NdZnIn in #194 by r2SCAN meta-GGA -> electrons per atom (filled shells, In 5p) 2.8, band centre from the Fermi level (filled shells, In 5p) -1.76 eV